Relaxed structures from a DFT study of these cases:
- an O vacancy with added H near the interface of amorphous Al2O3 on amorphous SiO2
- an O vacancy near the interface of amorphous Al2O3 on amorphous SiO2

They can include metastable forms and reference structures, such as a clean host or a free molecule. Learned potentials proposed many of the starting structures, and made any amorphous part.

A periodic cell (Al52HO147Si35, charge +1), relaxed in r2SCAN:
235
Lattice="11 0 0 0 11 0 0 0 24.3453" pbc="T T T"
Al 2.75 2.579 0.042
O 1.055 1.98 0.242
Al 6.256 3.84 0.344
Si 7.07 7.302 0.275
O 4.007 8.961 0.274
Si 8.97 5.189 0.351
O 3.201 6.068 0.377
O 2.193 10.558 0.672
Al 10.624 2.894 0.756
Al 0.541 0.393 0.906
O 7.818 4.236 1.085
O 9.709 1.471 1.225
O 6.099 6.458 1.22
Al 9.841 7.792 1.168
O 8.082 8.285 1.185
O 1.844 8.09 1.542
O 9.603 6.047 1.607
Al 3.722 10.238 1.587
O 4.994 0.456 1.669
O 2.818 3.273 1.732
O 5.534 3.886 1.915
Al 2.462 6.472 1.896
O 10.985 3.549 2.349
Al 8.609 1.229 2.566
O 10.538 8.529 2.552
O 7.504 10.845 2.644
O 0.579 10.912 2.638
Al 4.175 3.398 2.826
O 1.333 5.487 2.842
Al 5.488 6.778 2.844
Al 7.439 9.089 2.77
Al 7.226 4.122 2.938
Al 10.399 5.16 2.945
Al 1.245 9.227 2.853
O 7.204 2.272 3.033
Al 1.614 3.622 3.04
O 5.843 8.464 2.972
Al 5.953 0.919 3.196
O 3.724 6.535 3.177
O 3.063 9.894 3.162
O 8.828 4.425 3.63
O 4.58 2.045 3.846
O 6.295 5.485 3.868
O 9.616 1.342 4.011
O 1.696 2.065 4.022
O 8.427 8.386 4.035
Al 0.351 0.921 4.055
O 3.085 4.082 4.139
O 10.291 6.246 4.302
Al 10.22 7.981 4.298
O 1.005 8.539 4.477
O 5.595 10.8 4.597
Al 3.078 5.798 4.724
Al 3.924 10.207 4.668
Al 3.224 2.216 5.071
Al 9.188 5.16 5.302
O 10.845 3.28 5.444
Al 9.38 2.334 5.461
O 0.275 10.878 5.516
O 3.038 0.448 5.624
O 3.581 8.73 5.591
Al 6.234 5.892 5.717
Al 7.897 8.183 5.744
O 4.407 5.702 5.81
O 8.01 6.349 5.874
Al 1.881 8.291 5.947
O 8.346 3.638 6.01
O 1.988 6.535 6.069
O 6.127 7.683 6.147
O 7.989 10.006 6.074
Al 6.516 0 6.176
O 9.853 8.311 6.158
Al 9.703 10.383 6.459
Al 1.632 0.096 6.637
O 6.563 1.644 6.561
O 3.477 2.998 6.654
O 10.296 5.461 6.718
O 9.477 1.19 6.772
Al 4.746 8.468 6.886
O 6.095 4.574 7.001
Al 7.104 3.145 7.135
Al 10.966 3.905 7.05
O 5.595 9.97 7.211
Al 4.338 4.552 7.266
O 1.709 9.448 7.35
Al 9.835 6.898 7.613
O 1.289 1.427 7.715
O 1.533 4.215 7.697
Al 1.839 5.925 7.821
O 10.146 10.432 8.195
Al 2.511 2.798 8.275
O 3.537 5.861 8.324
Al 10.515 1.275 8.353
O 10.116 3.075 8.38
O 0.478 6.95 8.442
O 8.765 8.094 8.499
O 4.01 8.725 8.512
O 8.711 5.667 8.729
O 7.347 3.272 8.939
O 4.239 3.576 8.941
Al 2.444 9.351 9.024
Al 5.708 9.601 8.97
Al 8.928 9.684 9.225
Al 8.969 4.02 9.349
O 7.32 10.385 9.286
Al 7.744 6.974 9.393
O 6.226 7.904 9.598
O 5.047 0.101 9.699
Al 5.815 3.626 9.818
O 1.914 2.701 9.956
O 2.427 10.838 9.961
Al 3.697 5.325 10.139
O 10.829 0.998 10.187
O 1.752 5.429 10.171
Al 0.682 6.857 10.232
O 1.896 8.186 10.304
O 5.597 5.27 10.366
Al 6.662 0.634 10.493
Al 1.574 1.208 10.835
O 9.489 9.843 10.843
O 8.286 1.216 10.904
O 9.799 4.132 10.884
O 5.899 2.391 11.092
O 7.773 6.714 11.125
O 4 6.852 11.118
Al 4.027 10.815 11.11
Si 9.633 0.391 11.208
Al 5.856 6.956 11.201
O 10.309 7.228 11.157
Al 1.497 3.933 11.285
Si 2.931 7.965 11.624
O 3.313 4.133 11.677
O 3.69 9.306 11.872
O 5.805 10.909 11.927
O 3.06 0.938 12.09
Si 9.05 7.05 12.134
O 0.928 2.337 12.213
O 7.596 3.962 12.192
Si 9.177 4.266 12.38
Si 6.434 2.954 12.581
O 0.896 4.935 12.613
O 10.16 0.592 12.722
O 1.99 7.361 12.767
O 6.011 7.769 12.755
O 9.26 5.729 13.038
O 8.583 8.222 13.138
Si 10.763 1.976 13.326
O 5.316 3.869 13.314
Si 3.708 4.016 13.273
O 9.715 3.172 13.41
Si 6.099 0.237 13.487
O 6.859 1.685 13.494
Si 1.642 5.97 13.567
Si 3.239 1.089 13.724
Si 7.08 8.406 13.771
O 3.123 2.68 14.005
O 3.076 5.301 14.038
O 6.913 10.012 14.099
O 4.662 0.483 14.183
O 2.15 0.217 14.528
O 0.693 6.414 14.777
O 0.123 1.7 14.87
O 6.993 7.715 15.234
Si 1.041 0.624 15.639
Si 10.985 6.51 16.202
O 0.254 10.347 16.201
O 9.803 5.414 16.407
O 10.332 7.973 16.464
Si 6.843 7.831 16.827
O 1.743 1.33 16.891
O 1.136 6.27 17.304
O 5.38 7.288 17.269
Si 10.682 9.309 17.299
O 7.091 9.405 17.285
O 7.777 6.706 17.519
O 8.176 1.17 17.631
Si 8.821 5.501 17.699
O 1.653 3.744 17.802
O 8.162 4.001 17.909
O 3.218 8.344 18.004
O 9.435 9.948 18.094
Si 7.954 10.565 18.074
Si 1.784 2.205 18.219
Si 1.84 5.257 18.32
Si 4.222 7.113 18.344
O 3.403 5.699 18.35
O 0.694 8.924 18.495
Si 7.979 2.524 18.571
O 3.212 1.962 18.945
O 9.721 6.038 18.943
Si 2.175 8.938 19.077
O 6.471 2.272 19.173
O 0.666 1.681 19.308
O 2.539 10.451 19.433
O 7.216 10.748 19.529
O 1.09 5.309 19.773
O 8.98 2.514 19.883
O 4.766 7.248 19.897
Si 3.243 0.757 20.025
Si 6.269 0.942 20.097
O 4.77 0.415 20.293
Si 10.623 5.822 20.26
O 2.348 7.992 20.395
Si 0.714 1.427 20.928
O 9.69 4.814 21.117
Si 3.726 7.537 21.113
Si 9.527 3.244 21.233
O 2.301 1.22 21.297
O 10.87 7.023 21.278
O 10.848 0.199 21.517
O 6.622 1.381 21.593
O 0.001 2.697 21.628
O 4.276 8.757 22.024
O 3.584 6.215 22.064
O 9.719 9.056 22.223
O 8.448 2.989 22.438
H 5.686 4.937 22.592
Si 10.897 7.967 22.57
Si 9.957 10.563 22.724
Si 7.609 1.657 22.789
O 1.411 8.509 22.852
O 8.581 0.403 23.006
O 2.742 3.924 23.264
Si 5.064 9.198 23.35
O 5.266 4.764 23.448
Si 3.527 5.286 23.378
O 5.429 10.738 23.397
O 6.328 8.208 23.532
O 8.028 6.21 23.836
O 6.581 2.153 24.048
O 10.489 7.334 23.997
O 10.087 4.224 24.129
O 10.698 10.382 24.143
Al 4.992 1.159 24.294
Al 2.17 8.904 24.317

A periodic cell (Al52HO147Si35, charge +1), relaxed in r2SCAN:
235
Lattice="11 0 0 0 11 0 0 0 24.3453" pbc="T T T"
Al 2.361 8.751 0.007
Al 4.887 1.125 0.125
Al 2.758 2.674 0.08
Si 7.176 7.302 0.198
O 4.218 8.719 0.249
O 1.116 1.946 0.339
Al 6.177 3.85 0.303
Si 8.987 5.138 0.348
O 3.129 6.091 0.308
O 2.564 10.403 0.66
Al 1.037 0.261 0.844
Al 10.602 2.819 0.768
O 7.767 4.26 1.047
O 9.378 1.676 1.121
O 6.16 6.535 1.158
Al 9.884 7.75 1.199
O 8.134 8.305 1.159
O 9.616 6.006 1.613
O 1.919 8.044 1.591
O 5.098 0.286 1.704
O 2.823 3.371 1.758
Al 4.211 9.734 1.824
Al 2.453 6.377 1.864
O 5.557 3.893 1.965
O 0.005 3.541 2.339
Al 8.554 1.29 2.553
O 10.555 8.537 2.571
O 5.66 8.635 2.638
O 0.733 10.888 2.568
Al 5.469 6.804 2.74
Al 7.412 9.126 2.681
O 7.509 10.863 2.691
Al 4.182 3.412 2.849
Al 7.208 4.134 2.898
Al 1.32 9.18 2.876
Al 10.38 5.119 2.967
O 1.355 5.483 2.952
O 7.164 2.284 3.136
Al 1.605 3.614 3.077
O 3.741 6.511 3.134
Al 5.947 0.915 3.245
O 3.135 9.782 3.222
O 8.805 4.397 3.629
O 4.537 2.005 3.825
O 6.315 5.601 3.815
O 9.663 1.353 3.936
Al 0.374 0.873 3.98
O 1.679 2.056 4.035
O 8.301 8.348 3.972
O 3.093 4.055 4.18
O 10.234 6.255 4.285
Al 10.192 7.986 4.281
O 0.995 8.524 4.495
O 5.573 10.771 4.623
Al 3.027 5.8 4.691
Al 3.89 10.221 4.741
Al 3.205 2.227 5.076
Al 9.155 5.172 5.301
Al 9.391 2.379 5.369
O 10.822 3.386 5.381
O 0.267 10.868 5.471
O 3.549 8.737 5.649
O 3.012 0.466 5.655
Al 6.201 5.921 5.673
Al 7.865 8.2 5.714
O 4.375 5.722 5.776
O 7.979 6.367 5.886
O 8.334 3.639 5.999
Al 1.851 8.286 5.974
O 7.966 10.029 6.039
O 1.958 6.53 6.072
O 6.087 7.716 6.08
O 9.802 8.342 6.105
Al 6.495 0.006 6.196
Al 9.677 10.421 6.408
Al 1.587 0.104 6.634
O 6.517 1.647 6.586
O 9.49 1.233 6.69
O 3.463 3.004 6.662
O 10.264 5.492 6.715
Al 4.729 8.458 6.915
Al 10.939 3.935 7.02
O 6.07 4.587 6.953
Al 7.082 3.158 7.112
Al 4.317 4.576 7.241
O 5.588 9.959 7.226
O 1.664 9.463 7.365
Al 9.796 6.912 7.612
O 1.254 1.451 7.694
O 1.506 4.228 7.682
Al 1.814 5.935 7.825
O 10.094 10.479 8.152
Al 10.483 1.309 8.316
Al 2.487 2.817 8.262
O 3.524 5.893 8.304
O 10.084 3.102 8.35
O 0.449 6.974 8.433
O 8.736 8.124 8.481
O 3.984 8.746 8.534
O 8.688 5.698 8.729
O 7.322 3.303 8.919
O 4.218 3.62 8.94
Al 2.413 9.367 9.031
Al 5.68 9.622 8.985
Al 8.901 9.717 9.2
Al 8.944 4.045 9.331
O 7.292 10.409 9.287
Al 7.722 7.005 9.393
O 6.2 7.925 9.598
O 5.019 0.128 9.699
Al 5.797 3.65 9.809
O 1.898 2.72 9.943
O 2.398 10.856 9.961
Al 3.686 5.343 10.122
O 1.735 5.448 10.142
O 10.804 1.031 10.158
Al 0.659 6.874 10.222
O 1.87 8.201 10.313
O 5.584 5.294 10.363
Al 6.637 0.66 10.491
Al 1.547 1.23 10.82
O 9.481 9.87 10.811
O 8.264 1.239 10.895
O 9.766 4.151 10.87
O 5.881 2.414 11.085
O 7.752 6.74 11.122
O 3.977 6.865 11.121
O 10.287 7.248 11.146
Al 4.001 10.833 11.108
Si 9.616 0.417 11.184
Al 5.835 6.972 11.208
Al 1.483 3.956 11.27
Si 2.908 7.979 11.631
O 3.292 4.154 11.671
O 3.671 9.321 11.867
O 5.786 10.925 11.922
O 3.039 0.959 12.083
Si 9.032 7.071 12.127
O 0.909 2.363 12.196
O 7.571 3.985 12.197
Si 9.155 4.285 12.37
Si 6.411 2.973 12.578
O 0.874 4.969 12.586
O 10.149 0.614 12.698
O 1.971 7.385 12.786
O 5.998 7.777 12.768
O 9.24 5.749 13.029
O 8.571 8.252 13.123
Si 10.748 1.995 13.312
O 5.29 3.883 13.311
Si 3.682 4.032 13.268
O 9.7 3.192 13.398
Si 6.079 0.252 13.483
O 6.838 1.701 13.487
Si 1.61 5.986 13.569
Si 3.219 1.106 13.717
Si 7.074 8.421 13.774
O 3.096 2.695 13.999
O 3.043 5.311 14.037
O 6.889 10.025 14.101
O 4.642 0.503 14.178
O 2.133 0.228 14.517
O 0.65 6.401 14.783
O 0.111 1.716 14.855
O 7.031 7.726 15.237
Si 1.023 0.633 15.627
Si 10.961 6.51 16.221
O 0.229 10.355 16.175
O 9.773 5.426 16.462
O 10.329 7.981 16.487
Si 6.839 7.838 16.827
O 1.725 1.321 16.89
O 5.366 7.283 17.212
O 1.117 6.261 17.312
Si 10.68 9.332 17.299
O 7.072 9.418 17.284
O 7.767 6.735 17.566
O 8.113 1.201 17.675
O 1.637 3.725 17.814
Si 8.808 5.528 17.768
O 8.142 4.027 17.989
O 3.195 8.31 17.961
O 9.425 9.984 18.077
Si 7.935 10.575 18.073
Si 1.789 2.188 18.223
Si 1.829 5.243 18.319
O 3.395 5.668 18.296
Si 4.211 7.083 18.291
O 0.705 8.987 18.496
Si 8.001 2.544 18.647
O 3.23 1.937 18.93
O 9.712 6.064 19.01
Si 2.196 8.925 19.063
O 0.69 1.657 19.326
O 6.547 2.299 19.388
O 2.635 10.417 19.431
O 7.201 10.718 19.537
O 1.093 5.308 19.777
O 4.763 7.203 19.834
O 9.069 2.498 19.891
Si 3.263 0.754 20.031
Si 6.314 0.909 20.18
Si 10.642 5.821 20.312
O 4.79 0.468 20.385
O 2.361 7.965 20.37
Si 0.732 1.407 20.945
Si 3.732 7.44 21.069
O 9.725 4.791 21.161
O 2.32 1.198 21.302
Si 9.556 3.222 21.269
O 10.913 7.008 21.345
O 10.873 0.168 21.514
O 0.018 2.659 21.678
O 6.679 1.058 21.763
O 4.353 8.687 21.944
O 3.572 6.182 22.049
O 8.415 2.929 22.411
O 9.826 9.045 22.368
H 5.796 0.108 22.527
Si 0.015 7.946 22.644
Si 10.074 10.57 22.804
Si 7.678 1.606 22.929
O 1.533 8.493 22.886
O 8.675 0.364 23.112
O 2.686 3.932 23.254
Si 5.127 9.022 23.278
O 5.324 10.684 23.328
Si 3.645 5.213 23.37
O 6.525 8.267 23.424
O 5.185 4.694 23.553
O 8.161 6.234 23.809
O 6.545 2.062 24.099
O 10.106 4.176 24.131
O 10.649 7.324 24.083
O 10.894 10.49 24.18

A periodic cell (Al52HO147Si35, charge +1), relaxed in r2SCAN:
235
Lattice="11 0 0 0 11 0 0 0 24.3453" pbc="T T T"
O 1.098 1.901 0.027
Si 7.082 7.235 0.24
Al 6.206 3.927 0.319
Si 8.99 5.138 0.335
O 4.012 8.931 0.263
O 3.019 5.674 0.447
O 2.176 10.515 0.636
Al 10.761 2.896 0.685
Al 0.54 0.383 0.889
H 2.822 3.999 1.113
O 7.829 4.206 1.069
Al 9.849 7.765 1.13
O 9.85 1.482 1.244
O 6.121 6.402 1.211
O 8.087 8.24 1.154
O 1.871 8.021 1.502
Al 3.718 10.251 1.54
O 4.944 0.519 1.61
O 9.654 6.011 1.577
O 2.838 3.317 1.822
Al 2.472 6.414 1.909
O 5.579 3.85 1.961
O 0.089 3.591 2.28
Al 8.662 1.213 2.527
O 10.561 8.501 2.513
O 7.528 10.834 2.559
O 0.624 10.881 2.62
Al 7.456 9.075 2.72
Al 5.524 6.748 2.831
Al 1.272 9.187 2.809
Al 4.242 3.432 2.915
Al 7.255 4.085 2.906
Al 10.408 5.144 2.944
O 5.87 8.437 2.947
O 7.256 2.237 3.029
O 1.405 5.492 3.029
Al 5.974 0.912 3.135
O 3.091 9.867 3.122
Al 1.611 3.621 3.181
O 3.766 6.488 3.156
O 8.863 4.378 3.617
O 4.608 2.023 3.857
O 6.327 5.464 3.869
Al 0.388 0.867 4.039
O 9.666 1.328 3.981
O 1.724 2.026 4.041
O 8.445 8.415 4.011
O 3.119 4.038 4.229
O 10.258 6.258 4.275
Al 10.23 7.99 4.27
O 1.021 8.526 4.446
O 5.621 10.784 4.547
Al 3.947 10.187 4.631
Al 3.046 5.8 4.708
Al 3.269 2.188 5.099
Al 9.186 5.171 5.288
Al 9.414 2.358 5.404
O 10.874 3.338 5.384
O 0.307 10.852 5.51
O 3.072 0.421 5.619
O 3.584 8.726 5.572
Al 6.231 5.899 5.701
Al 7.905 8.194 5.717
O 4.397 5.716 5.797
O 8.01 6.361 5.861
Al 1.88 8.297 5.933
O 8.373 3.641 6.002
Al 6.523 0.004 6.142
O 1.98 6.545 6.073
O 6.132 7.696 6.124
O 9.865 8.32 6.14
O 8.002 10.018 6.059
Al 9.716 10.395 6.44
O 6.574 1.646 6.538
Al 1.658 0.089 6.635
O 9.527 1.215 6.722
O 3.509 2.969 6.683
O 10.3 5.478 6.701
Al 4.751 8.476 6.87
Al 10.98 3.924 7.018
O 6.097 4.573 6.977
Al 7.116 3.147 7.112
O 5.6 9.982 7.189
Al 4.341 4.564 7.256
O 1.718 9.444 7.35
Al 9.843 6.914 7.599
O 1.307 1.428 7.702
O 1.55 4.219 7.674
Al 1.845 5.934 7.82
O 10.137 10.459 8.18
Al 10.529 1.29 8.331
Al 2.521 2.802 8.277
O 3.544 5.876 8.317
O 10.133 3.091 8.353
O 0.478 6.953 8.442
O 8.777 8.11 8.492
O 4.021 8.739 8.501
O 8.718 5.681 8.719
O 7.359 3.279 8.92
O 4.243 3.607 8.955
Al 2.454 9.352 9.024
Al 5.712 9.617 8.953
Al 8.93 9.702 9.215
Al 8.982 4.032 9.328
O 7.322 10.403 9.277
Al 7.755 6.99 9.386
O 6.235 7.919 9.587
O 5.046 0.108 9.698
Al 5.834 3.641 9.809
O 1.922 2.704 9.955
O 2.429 10.841 9.964
Al 3.71 5.322 10.127
O 10.831 1.014 10.177
O 1.756 5.43 10.162
Al 0.684 6.859 10.23
O 1.904 8.185 10.301
O 5.616 5.283 10.359
Al 6.662 0.644 10.491
Al 1.574 1.212 10.836
O 9.496 9.855 10.832
O 8.287 1.221 10.915
O 9.8 4.133 10.872
O 5.904 2.404 11.085
O 7.783 6.732 11.119
O 4.006 6.85 11.112
Al 4.029 10.818 11.114
Si 9.639 0.402 11.204
Al 5.862 6.969 11.189
O 10.32 7.239 11.166
Al 1.505 3.942 11.284
Si 2.938 7.963 11.621
O 3.316 4.14 11.681
O 3.7 9.302 11.864
O 5.802 10.924 11.926
O 3.048 0.921 12.111
Si 9.055 7.055 12.136
O 0.936 2.348 12.213
O 7.598 3.971 12.188
Si 9.181 4.266 12.369
Si 6.434 2.967 12.576
O 0.895 4.947 12.61
O 10.18 0.597 12.717
O 6.014 7.783 12.742
O 1.998 7.367 12.771
O 9.265 5.728 13.03
O 8.584 8.215 13.155
Si 10.775 1.983 13.328
O 5.318 3.883 13.312
Si 3.709 4.026 13.277
O 9.719 3.172 13.402
Si 6.105 0.249 13.485
O 6.858 1.699 13.492
Si 1.634 5.98 13.572
Si 3.245 1.093 13.743
Si 7.074 8.414 13.769
O 3.132 2.685 14.009
O 3.065 5.303 14.047
O 6.926 10.024 14.088
O 4.671 0.486 14.191
O 2.176 0.24 14.597
O 0.677 6.434 14.778
O 0.141 1.717 14.876
O 6.943 7.732 15.235
Si 1.044 0.651 15.68
Si 10.959 6.53 16.202
O 0.244 10.382 16.243
O 9.76 5.446 16.39
O 10.338 8.002 16.502
Si 6.809 7.86 16.828
O 1.714 1.353 16.963
O 1.099 6.263 17.306
O 5.343 7.369 17.313
Si 10.683 9.337 17.344
O 7.101 9.431 17.267
O 7.731 6.716 17.507
O 8.164 1.189 17.669
Si 8.776 5.514 17.684
O 1.695 3.76 17.887
O 8.113 4.012 17.894
O 9.427 9.969 18.139
Si 7.939 10.578 18.091
O 3.271 8.514 18.157
Si 1.772 2.221 18.294
Si 1.821 5.302 18.355
O 3.36 5.806 18.364
Si 4.212 7.2 18.421
O 0.715 8.979 18.536
Si 7.932 2.55 18.59
O 9.679 6.036 18.928
O 3.166 1.938 19.076
O 6.428 2.267 19.194
Si 2.153 8.976 19.224
O 0.657 1.689 19.393
O 7.145 10.739 19.522
O 1.044 5.345 19.79
O 2.405 10.471 19.788
O 8.933 2.579 19.904
O 4.759 7.225 19.971
Si 6.243 0.944 20.132
Si 3.205 0.785 20.198
Si 10.574 5.871 20.255
O 4.732 0.449 20.421
O 2.328 7.925 20.447
Si 0.612 1.474 21
O 9.655 4.884 21.147
O 10.804 7.122 21.213
Si 3.71 7.488 21.191
Si 9.439 3.323 21.265
O 2.246 1.382 21.513
O 10.847 0.214 21.613
O 6.658 1.351 21.611
O 10.904 2.742 21.672
O 4.247 8.777 22.03
O 3.512 6.258 22.212
O 9.648 9.094 22.248
O 8.369 3.064 22.463
Si 10.854 8.009 22.546
Si 7.577 1.711 22.837
O 1.359 8.584 22.82
Si 9.907 10.576 22.801
O 2.694 3.823 23.012
O 8.596 0.496 23.088
Si 5.091 9.145 23.344
Al 2.652 2.139 23.39
Si 3.606 5.1 23.36
O 5.547 10.656 23.425
O 5.149 4.633 23.535
O 6.319 8.117 23.498
O 8.069 6.171 23.824
O 10.497 7.324 23.957
O 6.531 2.16 24.072
O 10.118 4.195 24.097
Al 4.988 1.118 24.183
O 10.64 10.326 24.211
Al 2.173 8.866 24.282

A periodic cell (Al52HO147Si35, charge +3), relaxed in HSE06:
235
Lattice="11 0 0 0 11 0 0 0 24.3453" pbc="T T T"
Al 5.377 0.967 0.018
Al 2.433 2.777 0.177
O 2.936 6.361 0.267
Si 7.046 7.399 0.252
O 3.925 9.028 0.334
O 0.894 1.957 0.39
Si 8.837 5.212 0.418
Al 5.957 4.779 0.639
Al 10.48 2.939 0.834
Al 0.101 0.489 1.041
O 7.62 4.379 1.188
O 6.003 6.529 1.211
Al 9.831 7.792 1.187
O 8.038 8.328 1.193
O 9.61 1.458 1.342
O 1.81 8.094 1.594
O 5.109 0.348 1.701
O 9.522 6.07 1.651
O 2.736 3.332 1.823
Al 4.409 9.717 1.947
Al 2.352 6.455 2.003
O 5.421 4.104 2.156
O 10.893 3.581 2.397
O 10.471 8.617 2.559
O 0.689 10.934 2.603
Al 8.515 1.301 2.702
O 5.683 8.619 2.653
O 7.486 10.889 2.747
Al 7.428 9.159 2.765
Al 4.064 3.464 2.948
O 1.23 5.493 2.895
Al 5.424 6.821 2.919
Al 1.262 9.23 2.864
Al 7.164 4.179 3.036
Al 10.294 5.187 3.017
O 7.121 2.329 3.128
O 3.131 9.851 3.134
Al 1.491 3.645 3.182
O 3.676 6.551 3.202
Al 5.883 0.986 3.293
O 8.768 4.446 3.705
O 4.484 2.055 3.864
O 6.359 5.695 3.903
O 9.655 1.389 4.027
O 8.254 8.332 4.009
Al 0.37 0.884 4.087
O 1.652 2.073 4.082
O 2.969 4.128 4.226
O 10.211 6.317 4.331
Al 10.166 8.053 4.306
O 1.022 8.51 4.456
O 5.508 10.781 4.597
Al 3.828 10.223 4.743
Al 3.018 5.831 4.856
Al 3.169 2.201 5.145
O 10.835 3.474 5.385
Al 9.17 5.241 5.398
Al 9.424 2.432 5.46
O 0.295 10.865 5.519
O 3.52 8.739 5.64
O 2.974 0.452 5.668
O 4.436 5.684 5.778
Al 6.241 5.977 5.78
Al 7.902 8.25 5.796
O 7.995 6.426 5.971
Al 1.804 8.281 6.006
O 9.813 8.558 6.011
O 8.373 3.688 6.067
O 6.076 7.761 6.127
O 7.923 10.082 6.066
Al 6.455 0.031 6.204
O 1.972 6.546 6.173
Al 9.665 10.417 6.439
O 6.543 1.696 6.457
Al 1.589 0.062 6.715
O 9.533 1.252 6.725
O 3.535 2.978 6.682
O 10.284 5.541 6.795
Al 4.697 8.499 6.949
Al 10.997 3.982 7.047
O 6.119 4.608 7
Al 7.096 3.159 7.126
O 5.535 10.016 7.243
Al 4.369 4.571 7.274
O 1.655 9.42 7.421
O 1.594 4.221 7.631
O 1.283 1.458 7.7
Al 9.85 6.74 7.965
Al 1.891 5.898 8.065
O 10.09 10.495 8.184
Al 10.518 1.319 8.339
Al 2.532 2.804 8.26
O 3.662 5.933 8.278
O 10.138 3.127 8.364
O 8.77 8.083 8.513
O 3.974 8.773 8.564
O 0.476 6.872 8.657
O 8.656 5.645 8.829
O 7.344 3.239 8.923
O 4.271 3.636 8.954
Al 5.68 9.65 9.012
Al 2.396 9.308 9.131
Al 8.94 9.694 9.257
O 7.318 10.375 9.325
Al 8.952 3.975 9.379
Al 7.677 6.997 9.414
O 6.183 7.93 9.585
O 5.075 0.214 9.677
Al 5.848 3.639 9.836
O 1.972 2.7 9.93
O 1.917 5.367 9.942
O 2.402 10.853 9.962
Al 3.817 5.342 10.082
O 10.854 1.077 10.167
O 5.676 5.306 10.334
O 1.907 8.115 10.443
Al 6.691 0.676 10.505
Al 0.739 6.696 10.529
Al 1.578 1.245 10.835
O 8.313 1.292 10.863
O 9.767 4.162 10.901
O 9.522 9.936 10.855
O 5.92 2.445 11.131
O 7.742 6.784 11.141
O 10.251 7.334 11.112
Al 4.045 10.905 11.066
Si 9.661 0.483 11.193
Al 1.615 3.988 11.194
O 4.019 6.804 11.169
Al 5.858 6.995 11.224
O 3.356 4.138 11.673
Si 3.044 8.005 11.674
O 3.867 9.32 11.666
O 5.827 10.978 11.922
O 3.017 0.934 12.085
O 1.029 5.5 12.146
Si 9.033 7.133 12.125
O 0.968 2.541 12.191
O 7.589 3.999 12.272
Si 9.154 4.336 12.396
Si 6.425 2.987 12.636
O 10.231 0.747 12.68
O 5.977 7.819 12.751
O 9.282 5.806 13.006
O 2.254 7.607 13.012
O 8.554 8.285 13.134
Si 10.825 2.115 13.318
Si 3.7 4 13.276
O 9.803 3.325 13.443
O 5.304 3.906 13.355
Si 6.098 0.256 13.496
O 6.843 1.711 13.535
Si 1.693 6.159 13.505
Si 3.233 1.071 13.722
Si 7.051 8.427 13.772
O 3.137 2.659 13.997
O 2.943 5.236 13.994
O 6.89 10.025 14.114
O 4.647 0.463 14.165
O 2.134 0.198 14.492
O 0.615 6.384 14.65
O 0.221 1.813 14.84
O 6.944 7.643 15.175
Si 1.043 0.652 15.599
Si 0.013 6.487 16.139
O 0.159 10.417 16.087
O 9.827 5.406 16.364
O 10.457 7.972 16.458
Si 6.861 7.785 16.767
O 1.789 1.272 16.872
O 7.151 9.366 17.105
O 1.211 6.179 17.165
Si 10.72 9.363 17.229
O 5.42 7.292 17.308
O 7.797 6.658 17.442
O 8.163 1.137 17.567
Si 8.832 5.455 17.646
O 1.78 3.691 17.821
O 8.19 3.95 17.863
Si 7.956 10.514 17.942
O 3.264 8.375 18.003
O 9.444 9.92 18.031
Si 1.942 2.148 18.188
Si 1.893 5.234 18.256
O 3.437 5.714 18.322
Si 4.242 7.127 18.349
O 0.81 9.178 18.402
Si 8.086 2.472 18.543
O 3.403 1.881 18.844
O 9.709 5.992 18.906
Si 2.243 9.019 19.061
O 0.892 1.613 19.333
O 7.129 10.588 19.337
O 6.701 2.219 19.383
O 2.783 10.427 19.602
O 9.236 2.447 19.72
O 1.115 5.352 19.688
O 4.696 7.247 19.938
Si 3.452 0.808 20.043
Si 6.486 0.809 20.162
Si 10.633 5.776 20.196
O 2.248 7.994 20.336
O 4.94 0.58 20.52
Si 0.936 1.411 20.939
Si 9.624 3.137 21.134
O 9.816 4.704 21.069
Si 3.564 7.431 21.072
O 2.546 1.385 21.317
O 10.774 6.973 21.254
O 0.301 0.064 21.563
O 7.168 0.757 21.604
O 0.066 2.568 21.638
O 3.323 6.112 21.99
O 4.047 8.553 22.166
O 8.48 2.886 22.26
O 9.864 9.096 22.296
Si 10.876 7.849 22.573
Si 7.883 1.494 22.806
Si 10.349 10.546 22.757
O 1.413 8.245 22.913
H 3.575 1.547 23.001
O 9.148 0.542 23.175
Si 4.937 9.17 23.306
O 5.308 10.673 23.268
Si 3.378 5.279 23.356
O 2.32 4.1 23.455
O 6.24 8.257 23.559
O 4.867 4.757 23.7
O 3.775 1.739 23.945
O 7.889 6.217 23.879
O 10.363 7.256 24
O 6.874 1.772 24.06
O 9.873 4.183 24.189
O 0.116 10.302 24.192
Al 2.402 8.086 24.26
